DFT results

r2SCAN+rVV10 gives Y3N2 (space group R-3m) an elongation of the equilibrium shape of 1, a flatness of the equilibrium shape of 1.18, a mean surface energy of the equilibrium shape of 1.24 J/m² and a formation energy of a 5 nm particle of -1.400 eV per atom.
r2SCAN+rVV10 gives CrSeCl (space group Pmmn) an elongation of the equilibrium shape of 2.03, a flatness of the equilibrium shape of 3.3, a share of the equilibrium shape on its main form of face of 63 %, a mean surface energy of the equilibrium shape of 0.31 J/m², a formation energy of a 5 nm particle of -1.085 eV per atom and a sphericity of the equilibrium shape of 0.639.
r²SCAN gives Fe2Co2Ge (space group R-3m) an elongation of the equilibrium shape of 1, a flatness of the equilibrium shape of 1, a mean surface energy of the equilibrium shape of 2.05 J/m², a formation energy of a 5 nm particle of 0.060 eV per atom and a sphericity of the equilibrium shape of 0.95.
r²SCAN gives Sc5Sb3S (space group P63/mcm) an elongation of the equilibrium shape of 1, a flatness of the equilibrium shape of 1.18, a share of the equilibrium shape on its main form of face of 55 %, a mean surface energy of the equilibrium shape of 0.94 J/m², a formation energy of a 5 nm particle of -1.119 eV per atom and a sphericity of the equilibrium shape of 0.94.